Computed values

crystal; symmetry; theory; result
Cs2Hg2InPb; C2/m; DFT (r2SCAN); total magnetic moment per atom 0.00 μ_B/atom
Ni₂Fe₇Y₃; No. 166; DFT (r2SCAN); "ρ_calc 6.93 g/cm³; E_compound − E_competing phases 78 meV/atom; E_coh 4.58 eV atom⁻¹; DOS(EF) 0.51 per eV per atom"
RbSc2F7; I4/mmm; hybrid DFT (HSE06); "bulk modulus calculated with the HSE06 hybrid functional 49 GPa; HSE06 shear modulus G 29 GPa; Young's modulus E from the HSE06 hybrid functional 73 GPa"
HgAgCs₂Cl₆; No. 136; r2SCAN+rVV10; "ρ_calc 4.60 g/cm³; E_compound − E_competing phases 11 meV/atom; E_coh 2.78 eV atom⁻¹; DOS(EF) 0.29 per eV per atom"
Cs2AgMnF6; I4/mmm; DFT (r2SCAN); "largest site-resolved magnetic moment 3.28 Bohr magnetons; net magnetization 0.27 T; E(lowest non-FM order) − E(FM) 5 meV per magnetic atom"
benitoite-type TlGe₃TaO₉; -; r2SCAN+rVV10; ΔEf -2.07 eV atom⁻¹
Sn₂Ni₂Gd; No. 129; DFT (r2SCAN); total magnetic moment per atom 0.00 μ_B/atom
AuRbBr₃; No. 12; r2SCAN+rVV10; ΔEf -0.96 eV atom⁻¹